Computed values

| Formula | Case | Functional | Rh-N distance (bond that the reaction breaks) [Å] | Rh-N Mayer bond order (bond that the reaction breaks) | Si-Si distance (bond that the reaction breaks) [Å] | Si-Si Mayer bond order (bond that the reaction breaks) | Rh-Si distance (bond that the reaction forms) [Å] | Rh-Si Mayer bond order (bond that the reaction forms) |
|---|---|---|---|---|---|---|---|---|
| product complex of the gas-phase silylation Rh(Me-amd)(CO)2 + Si2H6 → Rh(SiH3)(CO)2 + SiH3N(C(CH3)(NCH3))(CH3) | singlet; Me-amd: N,N'-dimethylacetamidinate | ωB97X-D3(BJ) | 2.11 | 0.33 | 3.66 | 0.00 | 2.39 | 0.81 |